MnFe4Co2Ni in I4/mmm, tetragonal, neutral point defect V_{Ni}, 32-atom cell, from the pure elements / PET-OMat-S (machine-learned potential) / ΔEf: 1.45 eV
Sn3PS4F3 in R3, rhombohedral, neutral point defect H_{i}, 33-atom cell / DFT-PBEsol / total magnetic moment per cell: 0.996 μB / largest on-site spin moment: 0.128 μB
BaRh2In(10-10) in R-3m, rhombohedral, 5.3 Å film / DFT (r2SCAN) / surface energy per unit area: 0.80 J m-2
Pd3AgS4 in P42/m, tetragonal, neutral point defect V_{Pd} (site 2 of 2), 32-atom cell / DFT (r2SCAN) / theoretical energy of the lowest unoccupied state relative to the highest occupied state: 0.000 eV